Simulation summary

r2SCAN+SOC gives C incorporated on the S sublattice (C_S) (next to 2 Cu and 2 Ge) in Cu₂GeS₃ [#44] (site fraction 1/15) a density of states within about 0.4 eV of the Fermi energy of 0.294 states/eV per atom.
r2SCAN+SOC predicts that Ag incorporated on the Al sublattice (Ag_Al) (next to 6 Al and 8 Ru) in Ru₂Al₃ [#139] (site fraction 1/15) has a density of states within about 0.4 eV of the Fermi energy of 0.320 states/eV per atom.
PBEsol predicts that Mg₉In₂Al [#123] has a density of states within about 0.4 eV of the Fermi energy of 0.399 states/eV per atom.
PBEsol predicts that Ta₄InC₃ [#194] has a density of states within about 0.4 eV of the Fermi energy of 0.275 states/eV per atom.
HSE06 gives Y substituting for Th (8-fold site) in Th5Pb3 [P63/mcm] (1 in 20) a density of states within about 0.4 eV of the Fermi energy of 0.554 states/eV per atom.
PBEsol gives a neutral Pd-site vacancy (V_Pd) (site 4 of 4) in HfPd₉Bi₂ [#123] (24-atom supercell) a density of states within about 0.4 eV of the Fermi energy of 0.494 states/eV per atom.
PBEsol predicts that Ca₃YPd₄ [#123] has a density of states within about 0.4 eV of the Fermi energy of 0.411 states/eV per atom.
PBEsol predicts that TiAlCu₃ [#160] has a density of states within about 0.4 eV of the Fermi energy of 0.700 states/eV per atom, a spin polarisation of the electronic states near the Fermi level of 7.12 % and a highest spin moment of any atom of 0.141 μB.
HSEsol predicts that ZrTi4Se10 [P-3m1] has a density of states within about 0.4 eV of the Fermi energy of 0.138 states/eV per atom.
r2SCAN predicts that Ag incorporated on the Cu sublattice (Ag_Cu) in ZrRhCuSi₂ [#119] (site fraction 1/5) has a density of states within about 0.4 eV of the Fermi energy of 0.456 states/eV per atom.
mBEEF gives Ta₄Nb₃W₃ [#38] a density of states within about 0.4 eV of the Fermi energy of 0.998 states/eV per atom.
r2SCAN+SOC predicts that ordered BaPt₃Sn₀.₅Ge₀.₅ [#12] has a density of states within about 0.4 eV of the Fermi energy of 0.334 states/eV per atom.